First-principles data

Compound	Case	Functional	Result
Ca:HfO₂ in the antipolar Pbca phase, 3.12 cation% Ca, with compensating V_O on 1.56% of O sites	clamped to the polar phase's (111) plane at -3% biaxial strain, in its own lowest orientation, one quasi-random Hf31CaO63 cell	r2SCAN+rVV10	volume per cation site 32.03 Å³; mean in-plane stress (positive if tensile) -12.4 GPa
orthorhombic HfO₂ (Pbcn, nonpolar) with cation substitution levels of 12.5% Al and 6.25% Ti and a compensating O-site vacancy fraction of 3.12%	stress-free, one quasi-random Hf26Al4Ti2O62 cell	r2SCAN+rVV10	volume per cation site 34.79 Å³